First-principles data

- intermetallic Mg<sub>2</sub>Ni<sub>2</sub>Sn [No. 71]: DFT-r2SCAN imaginary part of the interband dielectric function at 3 eV 17, imaginary part of the interband dielectric function at 5 eV 6.5
- lanthanum scandium telluride LaScTe<sub>2</sub> [No. 166]: r2SCAN+rVV10 imaginary part of the interband dielectric function at 0.5 eV 25, imaginary part of the interband dielectric function at 0.75 eV 6.9, imaginary part of the interband dielectric function at 1 eV 4.5, imaginary part of the interband dielectric function at 1.25 eV 3.7, imaginary part of the interband dielectric function at 1.5 eV 3.3, imaginary part of the interband dielectric function at 2 eV 2.8